{"compound": "monoclinic Al1 Ga3 N2 P2", "space_group": "Cm", "method": "GGA-PBEsol", "shear modulus (Hill average) [GPa]": 63.09, "Young's modulus (Hill average) [GPa]": 160.7, "Poisson's ratio (Hill average)": 0.274, "Vickers hardness (empirical estimate) [GPa]": 9.527, "longitudinal speed of sound in a polycrystal [km/s]": 6.733, "transverse speed of sound in a polycrystal [km/s]": 3.758}